Calculated properties

Q: What does RPBE ΔSCF on r2SCAN+rVV10 geometries give for a surface Ti atom (bonded to 5 N, and to Cl of the adsorbate; level with the adsorbate-free surface's top heavy atom; one of 2 alike) beside intact adsorbed SOCl2 on bare TiN(100) (coverage 0.86 per nm²) (remark: its lab check passed, but had no case like this; partly dissociated, with a bond stretched by over 18%; at best metastable, as a reacted form is lower)?
A: The Ti 2p3/2 BE shift from the substrate signal is 0.24 eV.

Task: estimate the r2SCAN ΔSCF on r2SCAN+rVV10 geometries result for a surface Ti atom (bonded to 8 Si, and to F of the adsorbate; 0.2 Å above the adsorbate-free surface's top heavy atom; one of 2 alike) beside reacted SF4 (split into S (on Si and Ti), 3 × F (on Ti) and F (on Si and Ti)) on clean C54-TiSi2(001) slab (adsorbed at a surface density of 0.64 × 10¹⁴ per cm²) (remark: its lab check passed, but had no case like this; the thin slab distorts; the surface is metastable, as it has a lower form; other products may be lower).
Answer: Ti 2p3/2 BE shift from the substrate signal 1.13 eV, Ti 2p3/2 initial-state shift vs. the substrate line 1.26 eV and Ti 2p3/2 XPS shift due to final-state effects, measured from the substrate's own peak -0.13 eV

Task: estimate the HSE06 ΔSCF on r2SCAN+rVV10 geometries result for a surface Ti atom (bonded to 5 O, and to Si of the adsorbate; 1.2 Å below the adsorbate-free surface's top heavy atom) beside the adsorbed product of the step Si2Cl6 → SiCl3* + SiCl3* (SiCl3 = trichlorosilyl) on bare rutile TiO2(110) (coverage 0.87 per nm²) (remark: its lab check passed, but had no case like this; the product may have lower forms; less sure for a transition metal in a compound).
Answer: Ti 2p3/2 BE shift from the substrate signal -0.73 eV